| Formula | System | Theory | Remark | Ru 3d5/2 binding energy shift relative to the substrate peak [eV] | ΔBE_initial(Ru 3d5/2) vs. substrate peak [eV] | ΔBE_final(Ru 3d5/2) vs. substrate peak [eV] |
|---|---|---|---|---|---|---|
| clean RuAl(110) | surface Ru atom (bonded to H, 6 Al and 4 Ru, and to C of the adsorbate; 0.1 Å above the adsorbate-free surface's top heavy atom) beside intact adsorbed pyridine, adsorbed at a surface density of 1.00 × 10¹⁴ per cm² | r2SCAN ΔSCF on r2SCAN+rVV10 geometries | its lab check passed, but had no case like this | 0.11 | 0.16 | -0.05 |